First-principles data

| compound | symmetry | method | remark | net magnetic moment μ [μB per atom] |
|---|---|---|---|---|
| B<sub>3</sub>AsO<sub>6</sub> | P2<sub>1</sub>2<sub>1</sub>2<sub>1</sub>, orthorhombic | PBEsol | - | 0.00 |
| (C3AsN3BrF7)(C3AsN3F8)3 | P1 | HSE06+D3 | - | 0.00 |
| calcium thorium phosphate | Pc, monoclinic | r²SCAN | - | 0.00 |
| Mg<sub>2</sub>CoCuSb<sub>2</sub> | P-4m2, tetragonal | r²SCAN+rVV10 | - | 0.00 |
| Ta<sub>6</sub>Co<sub>8</sub>Be<sub>15</sub> | Fm-3m, cubic | r²SCAN | - | 0.00 |
| NaBiTe<sub>2</sub> | C2/c, monoclinic | r²SCAN+rVV10 | - | 0.00 |
| NaGa<sub>2</sub>HfSiN<sub>5</sub> | Pm, monoclinic | r²SCAN | - | 0.00 |
| La<sub>4</sub>N<sub>2</sub>S<sub>3</sub> | Pnnm, orthorhombic | r²SCAN | - | 0.00 |
| HfGa | Pnma, orthorhombic | r²SCAN | - | 0.00 |
| HgBe<sub>4</sub>S<sub>5</sub> | I-4, tetragonal | r²SCAN+rVV10 | - | 0.00 |
| Ba<sub>7</sub>Ru<sub>8</sub>O<sub>32</sub> | P-4, tetragonal | r²SCAN | the magnetic order is undecided | 0.04 |
| TiW<sub>2</sub>N<sub>5</sub> | Cmcm, orthorhombic | r²SCAN | - | 0.00 |